{"compound": "Br-substituted ZnSe (F-43m, 3.12% Br occupancy on the Se site, 6.9×10²⁰ cm⁻³)", "system": "neutral dopants in a periodic supercell, undoped r2SCAN lattice parameters, without SOC", "method": "r2SCAN", "remark": "not checked against measurements", "Fermi level above the conduction band edge (undoped host with as many electrons in rigid bands) [eV]": 1.164, "density of states at the Fermi level (undoped host with as many electrons in rigid bands) [per eV per cm³]": 1.9e+21}